DFT results

Crystal  Space group  Functional  Root-mean-square displacement of Y along one axis at 0 K [angstrom]  Root-mean-square displacement of C along one axis at 0 K [angstrom]
tetragonal YC<sub>2</sub>  I4/mmm  DFT (r2SCAN)  0.039  0.060